Al$_{3}$PN$_{2}$ (110) surface (space group No. 36), t$_{film}$ = 5.0 Å | PBE0@PBE | theoretical minimum direct band gap 3.640 eV
NaTaO3 (space group R3c), (11-20) surface, 8.2 Å film | PBE0@PBE | theoretical minimum direct band gap 5.405 eV [measured: bulk NaTaO3 (perovskite, Pnma): band gap = 4.0 eV (approximate)]